DFT results

orthorhombic YSc6InN8 (Cmmm, #65)
functional: r2SCAN
reciprocal of the direction-averaged inverse hole effective mass: 0.415 m_e